compound & space group & theory & volume [A^3/atom] \\
\hline
Br4Cl2HfTl2 & #12 & r2SCAN meta-GGA & 31.4 \\